DFT results

compound & case & functional & remark & result \\
\hline
wurtzite AlN with Zn on 16.7% of the cation sites and Ti on 16.7% of the cation sites & stress-free, one quasi-random Al32Zn8Ti8N48 cell, uniform polarization reversal through the layered hexagonal structure & HSE06 on r2SCAN+rVV10 geometries & - & calculated band gap (at the transition state) 1.4 eV \\
Ge-substituted Pca2₁ Hf$_{0.5}$Zr$_{0.5}$O$_{2}$, 6.25% of cation sites & (001)-oriented film at 0% epitaxial strain, biaxial, one Hf$_{15}$Zr$_{15}$Ge$_{2}$O$_{64}$ special quasirandom structure, uniform switching through the Pbcm phase, oxygen ions passing through the cation planes & HSE06 on r2SCAN+rVV10 geometries & - & calculated band gap (at the transition state) 5.2 eV \\
tetragonal (P42/nmc) HfO2 with Tb on 12.5% of the cation sites and compensating vacancies on 3.12% of the O sites & stress-free, one quasi-random Hf28Tb4O62 cell & DFT-HSE06 & not checked against measurements; the tetragonal cell is distorted, and is tetragonal only on average; 4f levels left out & calculated band gap (counting any defect levels) 5.9 eV \\
perovskite-type BaTiO$_{3}$ with 1 Ba atom and 1 O atom removed from a cell of 8 formula units & most stable of the configurations tested, unstressed, monoclinic Cm & DFT (LDA) & not checked against measurements & calculated band gap 2.0 eV \\
anatase-type TiO$_{2}$ containing 1 oxygen vacancy and 2 Ti-site Al for every 8 formula units & lowest arrangement found, (101) film at 0% biaxial strain, space group P-1 & DD-PBE0 on r2SCAN+rVV10 geometries & not checked against measurements; the anatase cell is partly reconstructed; for one orientation of the dopants & calculated band gap 4.5 eV \\
wurtzite AlN with Zn on 8.33% of the cation sites and Ti on 8.33% of the cation sites & stress-free, one quasi-random Al40Zn4Ti4N48 cell, lowest unconstrained path found for polarization reversal in 48 formula units & HSE06 on r2SCAN+rVV10 geometries & - & calculated band gap (at the transition state) 3.0 eV \\
m-phase ZrO$_{2}$ (P21/c) containing yttrium at 12.5% and tantalum at 12.5% of all cations & zero external stress, random alloy modelled by one Zr$_{24}$Y$_{4}$Ta$_{4}$O$_{64}$ SQS & HSE06 on r2SCAN+rVV10 geometries & not checked against measurements & calculated band gap (counting any defect levels) 5.0 eV \\
polar orthorhombic (Pca21) HfO2 with Ce on 6.25% of the cation sites & clamped to the polar phase's (001) plane at +2% biaxial strain, in its own lowest orientation, one quasi-random Hf30Ce2O64 cell & DFT (LDA) & not checked against measurements & calculated band gap (counting any defect levels) 2.1 eV \\
Ce-substituted Pca2₁ Hf$_{0.5}$Zr$_{0.5}$O$_{2}$, 6.25% of cation sites & (001) epitaxial film, -2% biaxial strain, alloy modeled by one Hf$_{15}$Zr$_{15}$Ce$_{2}$O$_{64}$ SQS & DFT-r2SCAN & not checked against measurements & calculated band gap (counting any defect levels) 2.4 eV \\
Ti-substituted ZrO$_{2}$ with the tetragonal P42/nmc structure and an Ti cation fraction of 37.5% & zero external stress, random alloy modelled by one Zr$_{20}$Ti$_{12}$O$_{64}$ SQS & HSE06 on r2SCAN+rVV10 geometries & not checked against measurements; the tetragonal cell is distorted, and is tetragonal only on average & calculated band gap (counting any defect levels) 4.5 eV \\
Al-doped monoclinic HfO$_{2}$ (P21/c) with Al on 6.25% of cation sites and charge-compensating vacancies on 1.56% of O sites & epitaxially strained to the (111) plane of the polar phase at +3% biaxial strain, in its own lowest-energy orientation, single Hf$_{30}$Al$_{2}$O$_{63}$ SQS & DFT-r2SCAN & not checked against measurements & calculated band gap (counting any defect levels) 4.6 eV \\
wurtzite GaN with Ca on 12.5% of the cation sites and Ti on 12.5% of the cation sites & stress-free, one quasi-random Ga36Ca6Ti6N48 cell, lowest unconstrained path found for polarization reversal in 48 formula units & HSE06 on r2SCAN+rVV10 geometries & - & calculated band gap (at the transition state) 2.7 eV \\
In-substituted wurtzite GaN (16.7% cation-site substitution) & (0001) epitaxial film, +3% biaxial strain, alloy modeled by one Ga$_{40}$In$_{8}$N$_{48}$ SQS & HSE06 on r2SCAN+rVV10 geometries & this method missed its lab check & calculated band gap (counting any defect levels) 2.3 eV \\
Y-substituted wurtzite AlN (25% cation-site substitution) & zero external stress, random alloy modelled by one Al$_{36}$Y$_{12}$N$_{48}$ SQS & DFT-r2SCAN & the same calculation in HSE06 missed its lab check & calculated band gap (counting any defect levels) 3.4 eV \\
heterostructure of monolayer MoS$_{2}$ on polar monolayer α-In$_{2}$Se$_{3}$ & √7×√7 on 2×2 cells, rotated by 19°, the polar layer strained to fit, the polar layer's dipole towards MoS2, which lies on its fourfold side & rev-vdW-DF2 & not checked against measurements & calculated band gap 0.8 eV \\
wurtzite-type Al$_{0.67}$Sc$_{0.33}$N containing O at 6.25% of anion sites and charge-balancing cation vacancies at 2.08% of cation sites & zero external stress, random alloy modelled by one Al$_{31}$Sc$_{16}$N$_{45}$O$_{3}$ SQS & HSE06 on r2SCAN+rVV10 geometries & this method missed its lab check & calculated band gap (counting any defect levels) 4.4 eV \\
Ca-doped monoclinic ZrO$_{2}$ (P21/c) with Ca on 3.12% of cation sites and charge-compensating vacancies on 1.56% of O sites & epitaxially strained to the (001) plane of the polar phase at 0% biaxial strain, in its own lowest-energy orientation, single Zr$_{31}$CaO$_{63}$ SQS & HSE06 on r2SCAN+rVV10 geometries & not checked against measurements & calculated band gap (counting any defect levels) 5.2 eV \\
monoclinic P21/c Hf$_{0.5}$Zr$_{0.5}$O$_{2}$ & epitaxially strained to the (111) plane of the polar phase at +2% biaxial strain, in its own lowest-energy orientation, single Hf$_{16}$Zr$_{16}$O$_{64}$ SQS & DFT-PBEsol & not checked against measurements & calculated band gap 4.0 eV \\
AlN (wurtzite), Ca content 8.33% and Si content 8.33% of cation sites & uniform switching path through layered-hexagonal, (0001) film, ε$_{biax}$ = 0%, one quasirandom Al$_{40}$Ca$_{4}$Si$_{4}$N$_{48}$ cell & HSE06 on r2SCAN+rVV10 geometries & - & calculated band gap (at the transition state) 4.3 eV \\
halite-type GaN with ytterbium replacing 33.3% of the host cations & zero external stress, random alloy modelled by one Ga$_{32}$Yb$_{16}$N$_{48}$ SQS & DFT (LDA) & the same calculation in HSE06 missed its lab check; 4f levels left out & calculated band gap (counting any defect levels) 1.8 eV \\
vacancy-compensated Sr-doped Pca2₁ HfO$_{2}$ (Sr on 6.25% of cation sites, vacancies on 3.12% of O sites) with the dopants filling adjacent cation planes normal to b in turn & free of stress, Hf$_{30}$Sr$_{2}$O$_{62}$ per cell, coherent 180° polarization switching through the tetragonal (t) phase & HSE06 on r2SCAN+rVV10 geometries & the tetragonal structure is no minimum here, so the path may pass by others & calculated band gap (at the transition state) 5.1 eV \\
anatase TiO2 with 2 La for Ti and 1 Mo for Ti in 8 formula units & lowest arrangement found, stress-free, space group P1 & HSE06 on r2SCAN+rVV10 geometries & not checked against measurements; the anatase cell is probably only metastable; the anatase cell is partly reconstructed & calculated band gap 3.6 eV \\
rock salt AlN with Ga on 50% of the cation sites & stress-free, one quasi-random Al24Ga24N48 cell & HSE06 on r2SCAN+rVV10 geometries & this method missed its lab check & calculated band gap (counting any defect levels) 3.4 eV \\
tetragonal (P42/nmc) ZrO2 with Ga on 6.25% of the cation sites and Nb on 6.25% of the cation sites & stress-free, one quasi-random Zr28Ga2Nb2O64 cell & HSE06 on r2SCAN+rVV10 geometries & not checked against measurements & calculated band gap (counting any defect levels) 4.8 eV \\
Al-doped, O-deficient Pca2_1 ZrO$_{2}$ with Al on 6.25% of cation sites and O vacancies on 1.56% (charge-compensating) plus 3.12% (uncompensated) of the O sites & zero external stress, random alloy modelled by one Zr$_{30}$Al$_{2}$O$_{61}$ SQS & HSE06 on r2SCAN+rVV10 geometries & not checked against measurements & calculated band gap (counting any defect levels) 1.6 eV \\
SnS-structured monolayer SnSe & biaxial strain of -1%, optimized from a polar starting geometry & HSE06 on r2SCAN+rVV10 geometries & not checked against measurements & calculated band gap 1.5 eV \\
rutile TiO$_{2}$ with 1 Ti replaced by Al and 1 by Ta in a supercell of 8 formula units & (110) epilayer, +2% biaxial strain, most stable atomic arrangement identified, sp. gr. P1 & DD-PBE0 on r2SCAN+rVV10 geometries & not checked against measurements; for one orientation of the dopants & calculated band gap 3.3 eV \\
rock-salt MgO with 4 Be for Mg in 16 formula units & one quasi-random cell, (001) film clamped to the lattice of NbN, space group P1 & DD-PBE0 on r2SCAN+rVV10 geometries & not checked against measurements; the rock-salt cell is far from its ideal form & calculated band gap 7.4 eV \\
perovskite-structured SrTiO$_{3}$ & (111)-oriented film under -2% biaxial strain, space group P$\bar{1}$ & HSE06 on r2SCAN+rVV10 geometries & not checked against measurements & calculated band gap 3.5 eV \\
180° DW on (21$\bar{3}$0) in wurtzite-type MgSe & IDB*-type boundary kinked every 2½ cells, advancing by displacement of its kinks, biaxially strained by -3% in the plane normal to the polar axis & HSE06 on r2SCAN+rVV10 geometries & not checked against measurements; small changes of the gap are unreliable & calculated band gap (of a single domain, on the supercell's k-mesh) 3.7 eV; calculated band gap (with the walls, on the supercell's k-mesh) 3.7 eV; valence band edge relative to a single domain's -0.01 eV; conduction band edge relative to a single domain's 0.04 eV \\
wurtzite AlN with Mg on 12.5% of the cation sites and Mo on 4.17% of the cation sites & stress-free, one quasi-random Al40Mg6Mo2N48 cell & DFT-PBEsol & the same calculation in HSE06 missed its lab check & calculated band gap (counting any defect levels) 0.9 eV \\
Hf$_{0.5}$Zr$_{0.5}$O$_{2}$:Al,Ti (P21/c monoclinic), Al on 12.5% and Ti on 6.25% of cation sites, compensating vacancies on 3.12% of O sites & zero external stress, random alloy modelled by one Hf$_{13}$Zr$_{13}$Al$_{4}$Ti$_{2}$O$_{62}$ SQS & HSE06 on r2SCAN+rVV10 geometries & not checked against measurements & calculated band gap (counting any defect levels) 4.6 eV \\